First-principles data

Within transition-state theory on optB88-vdW//r2SCAN+rVV10 (no better than guessing on published processes), the initial uptake of bis(acetylacetonato)dioxomolybdenum with no inhibitor on bare W(110) versus amorphous Si3N4 with 4.3 NH2 and 4.3 NH per nm² (precursor at 10 Pa) (remark: r2SCAN+rVV10 missed its lab check on sticking probabilities; first steps on ideal surfaces, not a film's selectivity; one patch of a glass that a learned potential made; the slab has a lower form; this approach missed its lab check on selectivity; uptake on Si3N4 may be too low; uptake on W(110) may be too high) is found to have a log10[uptake rate on W(110) / uptake rate on Si3N4] at 150 °C of 0.1, a log10[uptake rate on W(110) / uptake rate on Si3N4] at 250 °C of 0.8 and a log10[uptake rate on W(110) / uptake rate on Si3N4] at 350 °C of 1.7.